Calculated properties

* Ba2ZrTiO6 in Fm-3m: rigid-ion Morse (force field) (remark: doubtful: the cell and its end members may not have kept one structure) BaTiO$_3$–BaZrO$_3$ mixing energy (R3m endmembers as reference) -9.633 meV per atom